First-principles data

## B4 ZnO, +1.6% biaxial strain parallel to (0001), zero out-of-plane strain
PET-MAD-S 1.6 (machine-learned potential) results
total energy per atom referenced to zero strain: 6.163 meV atom⁻¹
avg. in-plane stress (+ = tension): 5.076 GPa

## AlB2N2P (space group P3m1), -2% biaxial strain in the (0001) plane
LAK results
total energy per atom referenced to zero strain: 12.62 meV atom⁻¹
avg. in-plane stress (+ = tension): -10.50 GPa

## cubic Na3SbSe4, ε_biax = +1% in the (001) plane
r²SCAN results
total energy per atom referenced to zero strain: 0.856 meV atom⁻¹
avg. in-plane stress (+ = tension): 0.416 GPa

## rock-salt ScN (space group #225), +0.8% [110] uniaxial strain
PET-MAD-S 1.6 (machine-learned potential) results
total energy per atom referenced to zero strain: 0.818 meV atom⁻¹
axial stress under uniaxial loading (tensile positive): 3.010 GPa

## wurtzite MgSe (space group #186), +2% biaxial strain parallel to (0001), zero out-of-plane strain
PET-OMat-S+D3(BJ) (machine-learned potential) results
total energy per atom referenced to zero strain: 7.022 meV atom⁻¹
avg. in-plane stress (+ = tension): 2.082 GPa

## stishovite (SiO2) (space group P42/mnm), +1% uniaxial strain along [110]
PET-MAD-S 1.6 (machine-learned potential) results
total energy per atom referenced to zero strain: 1.339 meV atom⁻¹
axial stress under uniaxial loading (tensile positive): 5.365 GPa

## 3C-SiC (space group #216), -1.2% [110] uniaxial strain
PET-MAD-S 1.6 (machine-learned potential) results
total energy per atom referenced to zero strain: 2.070 meV atom⁻¹
axial stress under uniaxial loading (tensile positive): -5.292 GPa

## fluorite-type PtGa2 (space group Fm-3m), -1% biaxial strain in the (110) plane
GGA-PBEsol results
remark: doubtful
total energy per atom referenced to zero strain: 1.711 meV atom⁻¹

## zinc-blende AlSb, +4.5% biaxial strain parallel to (001), zero out-of-plane strain
PET-OMat-S (machine-learned potential) results
total energy per atom referenced to zero strain: 37.78 meV atom⁻¹
avg. in-plane stress (+ = tension): 4.051 GPa

## hexagonal SiSn (space group #187), ε_biax = +2.25% in the (0001) plane
GFN1-xTB (tight binding) results
total energy per atom referenced to zero strain: 9.803 meV atom⁻¹
avg. in-plane stress (+ = tension): 2.435 GPa

## SnSi3 (space group Fmm2), -0.5% biaxial strain in the (001) plane
GFN1-xTB (tight binding) results
total energy per atom referenced to zero strain: 0.465 meV atom⁻¹
avg. in-plane stress (+ = tension): -0.561 GPa

## dhcp Ag, -4.5% biaxial strain parallel to (0001), zero out-of-plane strain
GGA-PBE results
remark: doubtful
total energy per atom referenced to zero strain: 59.81 meV atom⁻¹

## 9R Li (space group R-3m), +3.38% shear strain between [11-20] and [0001]
PET-OMat-S (machine-learned potential) results
total energy per atom referenced to zero strain: 0.291 meV atom⁻¹
shear stress: 0.122 GPa

## rock-salt YAs (space group #225), ε_biax = -1.5% in the (001) plane
r²SCAN results
total energy per atom referenced to zero strain: 7.549 meV atom⁻¹
avg. in-plane stress (+ = tension): -3.402 GPa

## CsCl-type LuAu, ε_biax = +1.5% in the (001) plane
r²SCAN results
remark: doubtful
total energy per atom referenced to zero strain: 4.753 meV atom⁻¹

## rock-salt NaF, -1% [111] uniaxial strain
PET-OMAD-S+D3(BJ) (machine-learned potential) results
total energy per atom referenced to zero strain: 0.254 meV atom⁻¹
axial stress under uniaxial loading (tensile positive): -0.695 GPa

## tetragonal CaC2 (space group #139), ε_biax = +0.8% in the (100) plane
GGA-PBEsol results
total energy per atom referenced to zero strain: 0.894 meV atom⁻¹
avg. in-plane stress (+ = tension): 1.395 GPa

## tetragonal B3N2As (space group #119), -3% [100] uniaxial strain
GGA-PBEsol results
total energy per atom referenced to zero strain: 13.09 meV atom⁻¹
axial stress under uniaxial loading (tensile positive): -17.23 GPa

## MoP (space group P-6m2), -0.8% uniaxial strain along [0001]
PET-OMAD-S (machine-learned potential) results
total energy per atom referenced to zero strain: 0.714 meV atom⁻¹
axial stress under uniaxial loading (tensile positive): -2.068 GPa

## rhombohedral InGaN2 (space group #166), +1% [0001] uniaxial strain
SevenNet-l3i5 (machine-learned potential) results
total energy per atom referenced to zero strain: 1.034 meV atom⁻¹
axial stress under uniaxial loading (tensile positive): 2.910 GPa

## hexagonal BN (space group #187), ε_biax = -3% in the (0001) plane
GFN1-xTB (tight binding) results
total energy per atom referenced to zero strain: 61.32 meV atom⁻¹
avg. in-plane stress (+ = tension): -38.02 GPa

## cubic Cu2O (space group #224), +1.5% [001] uniaxial strain
PBE+D3(BJ) results
total energy per atom referenced to zero strain: 0.169 meV atom⁻¹
axial stress under uniaxial loading (tensile positive): 0.277 GPa

## L12 PtCu3, +2.4% [001] uniaxial strain
MEAM (force field) results
total energy per atom referenced to zero strain: 1.821 meV atom⁻¹
axial stress under uniaxial loading (tensile positive): 1.976 GPa

## tr3-CaSi2, -1.2% [11-20] uniaxial strain
PET-OMat-S (machine-learned potential) results
total energy per atom referenced to zero strain: 1.112 meV atom⁻¹
axial stress under uniaxial loading (tensile positive): -1.371 GPa